## Ti2C in P-3m1, (10-10)-oriented surface, 10.5 Å thick
PBEsol results
work function: 2.75 eV

## MgPt2Si2 in C2/m, (100)-oriented surface, 9.9 Å thick
rVV10 results
work function: 4.35 eV